DFT results

antiparallel bilayer GeI₂ with AbC AcB stacking, sites lettered from the bottom, anions in capitals; rev-vdW-DF2 with spin-orbit coupling (remark: not checked against measurements); average electrostatic potential at the top-layer atoms relative to the bottom-layer atoms: 9.6 mV